First-principles data

r2SCAN meta-GGA run on amorphous InGaZnO4 (cooled at 3 K/ps), Zn atom (neighbours O at 1.94, 1.94, 1.99 and 2.05 Å; H at 2.13 Å; nearest metal Zn at 2.81 Å; 2.13 Å from the defect) at interstitial H (charge 0; as H on metal; nearest metals Zn at 1.8 Å, Zn at 2.1 Å, In at 2.6 Å, Zn at 2.8 Å and In at 3.1 Å) (remark: a learned potential made the glass; the structure isn't a minimum in HSE06; the isotropic part lacks core polarization; this form is never the stable one in HSE06) finished: isotropic ⁶⁷Zn hyperfine coupling = -26.8 MHz, principal ⁶⁷Zn hyperfine value (smallest in size) = -22.8 MHz, principal ⁶⁷Zn hyperfine value (middle in size) = -27.6 MHz, principal ⁶⁷Zn hyperfine value (largest in size) = -30.0 MHz